Simulation summary

crystal	space group	case	functional	result
HfSnSe2Te2	No. 6	(001) in-plane biaxial strain of -3%, no out-of-plane cell relaxation	SCAN	electronic DOS in a window of about ±0.4 eV centered on the Fermi energy 0.254 states/eV per atom
TiRuAs	No. 189	-	PET-OMat-S (machine-learned potential)	E_form -0.68 eV atom⁻¹